Computed values

| crystal | functional | remark | site-exchange rate per path with a top-layer atom, 25 °C [s⁻¹] | site-exchange rate per path with a top-layer atom, 100 °C [s⁻¹] | site-exchange rate per path with a top-layer atom, 250 °C [s⁻¹] | site-exchange rate per path with a top-layer atom, 400 °C [s⁻¹] |
|---|---|---|---|---|---|---|
| single Ru adatom on Cu(111) with Mg in a quarter of its top layer | transition-state theory on r2SCAN+rVV10 | not checked against measurements; functionals disagree on its spin; the added element's arrangement is assumed; the prefactor is assumed, and may be tenfold off | 0.0049 | 4.7 | 12000 | 890000 |
| lone Ru adatom on an Mg-doped Ru(0001) surface (1/4 of top-layer sites substituted) | transition-state theory on RPBE with PBEsol's prefactor | not checked against measurements; the added element's arrangement is assumed; the prefactor is assumed, and may be tenfold off | 6.4e-27 | 4.1e-19 | 3.2e-10 | 2.7e-05 |
| one adsorbed Cu atom on an Mo(100) substrate | transition-state theory on PBEsol | the same calculation in r2SCAN+rVV10 missed its lab check on barriers; probably depends on the cell's size; the prefactor is assumed, and may be tenfold off | 4.1e-07 | 0.0027 | 61 | 16000 |
| lone Ir adatom on an Mg-doped Ir(111) surface (1/4 of top-layer sites substituted) | transition-state theory on PBEsol with r2SCAN+rVV10's prefactor | not checked against measurements; the added element's arrangement is assumed; the prefactor is assumed, and may be tenfold off | 2.3e-08 | 0.00024 | 9.3 | 3200 |